Computed values

Cu4 Mo1 Se8 W1 (space group I-4m2) by HSE06 (remark: doubtful: it includes the strain energy of another functional's geometry) → energy relative to the composition-weighted average of Cu2MoSe4 and Cu2WSe4 in their P-42m forms 0.086 meV per atom